formula; space group; case; functional; volume [Å³/atom]
Si4GeSn3; Pmm2; at 0.5 GPa; rev-vdW-DF2; 25.8